Calculated properties

## t-zirconia (100), 9.0 Å thick
RPBE results
remark: doubtful: it includes the strain energy of another functional's geometry
surface formation energy: 1.21 J m⁻²
experimental value: ZrO2 (tetragonal, P42/nmc): mean surface energy = 0.9 J/m² (nanostructure, surface enthalpy, nanocrystalline samples, area from XRD crystallite size, oxide melt solution calorimetry)

## In₃AsSb₂ (100) (I4̄m2, No. 119), 9.1 Å thick
GGA-PBEsol results
surface formation energy: 0.45 J m⁻²

## alpha-cristobalite SiO2 (P41212), (100) surface, 7.6 Å film
PET-OMAD-S (machine-learned potential) results
surface formation energy: 0.48 J m⁻²
experimental value: SiO2 (phase not stated): mean surface energy = 0.287 J/m²

## Ga₃As₂Sb (010) (Cc, No. 9), 7.1 Å thick
MACE-MPA-0+D3(BJ) (machine-learned potential) results
surface formation energy: 0.69 J m⁻²

## Ni₃Pd₂ (100) (C2/m, No. 12), 7.3 Å thick
GGA-PBEsol results
surface formation energy: 2.24 J m⁻²

## 15R-ZnS (R3m), (11-20) surface, 3.8 Å film
PET-OMat-S+D3(BJ) (machine-learned potential) results
surface formation energy: 0.56 J m⁻²

## ZnMgO₂ (112̄0) (R3̄m, No. 166), 6.0 Å thick
PW91 results
surface formation energy: 1.93 J m⁻²

## C49 titanium disilicide (001), 8.9 Å thick
DFT-LDA results
remark: doubtful: it includes the strain energy of another functional's geometry
surface formation energy: 1.95 J m⁻²

## AuRbBr₃ (010) (C2/m, No. 12), 11.2 Å thick
PBEsol+D3 results
remark: doubtful: it includes the strain energy of another functional's geometry
surface formation energy: 0.31 J m⁻²

## beta-germanium nitride (0001) (P6₃/m, No. 176), 4.7 Å thick
GGA-PBE results
surface formation energy: 2.00 J m⁻²

## hcp Cd (P63/mmc), (10-10) surface, 10.2 Å film
GGA-PBEsol results
surface formation energy: 0.50 J m⁻²
experimental value: Cd (phase not stated): mean surface energy = 0.67 J/m² (573 K)

## GaSc₂N₃ (001) (I4/mmm, No. 139), 6.6 Å thick
r²SCAN results
remark: doubtful: it includes the strain energy of another functional's geometry
surface formation energy: 1.08 J m⁻²

## TiSi (Cmmm), (010) surface, 4.1 Å film
PET-MAD-S 1.6 (machine-learned potential) results
surface formation energy: 1.25 J m⁻²

## GaInPSb (112̄0) (P3m1, No. 156), 8.4 Å thick
GGA-PBEsol results
surface formation energy: 0.25 J m⁻²

## MoGeSi (110) (I4mm, No. 107), 6.9 Å thick
MACE-MPA-0 (machine-learned potential) results
surface formation energy: 1.59 J m⁻²

## NbTaAsP (010) (Imm2, No. 44), 6.9 Å thick
rev-vdW-DF2 results
remark: doubtful: it includes the strain energy of another functional's geometry
surface formation energy: 2.66 J m⁻²

## TiTaCAl (112̄0) (R3m, No. 160), 7.7 Å thick
PET-MAD-S 1.6 (machine-learned potential) results
surface formation energy: 2.82 J m⁻²

## chalcopyrite silver gallium selenide (110), 4.2 Å thick
PBEsol+D3 results
remark: doubtful: it includes the strain energy of another functional's geometry
surface formation energy: 0.49 J m⁻²

## Cd6S3TeSe2 (P31m), (10-10) surface, 13.0 Å film
r²SCAN results
remark: doubtful: it includes the strain energy of another functional's geometry
surface formation energy: 0.33 J m⁻²

## tetragonal diplatinum silicide (100), 9.8 Å thick
MACE-MPA-0 (machine-learned potential) results
remark: doubtful
surface formation energy: 1.42 J m⁻²

## B2 CoGa (110) (Pm3̄m, No. 221), 4.1 Å thick
PET-OMat-S (machine-learned potential) results
surface formation energy: 1.43 J m⁻²

## NbVO₄ (100) (Imm2, No. 44), 8.0 Å thick
GGA-PBEsol results
remark: doubtful: it includes the strain energy of another functional's geometry
surface formation energy: 0.60 J m⁻²

## TiAl (titanium aluminide) (P6̄m2, No. 187), (112̄0) surface plane, 4.3 Å thick
GGA-PBEsol results
surface formation energy: 1.71 J m⁻²

## wurtzite cadmium sulfide (101̄0), 10.7 Å thick
GGA-PBEsol results
surface formation energy: 0.39 J m⁻²